Simulation summary

r2SCAN+rVV10 run on unsupported (011) nanosheet comprising 8 cationic layers of orthorhombic Pca21-ZrO2, polar direction c, 38 Å² surface cell with 2 F⁻ attached to the positive face and 2 O exchanged for F on the negative face (remark: not checked against measurements; includes the effect of the field from its faces' net charge; it may have no barrier to the lower form; rough, as the bare film leaves this phase; only metastable) finished: energy change from the bare film (per pair of charges put on the faces, taking up HF and giving off H2O, negative if favorable) = -1.935 eV
one-shot HSE06 on r2SCAN+rVV10 orbitals and geometries run on unsupported (001) nanosheet comprising 6 cationic layers of orthorhombic Pca21-HfO2, polar c axis, 1 O replaced by NH per 26 Å² cell on each surface, faces labeled by the as-cut polarization (remark: not checked against measurements; the film left that phase as it relaxed, and what it became depends on the search; rough, as the bare film leaves this phase) finished: energy change from the bare film (per O replaced by NH, taking up NH3 and giving off H2O, negative if favorable) = 1.051 eV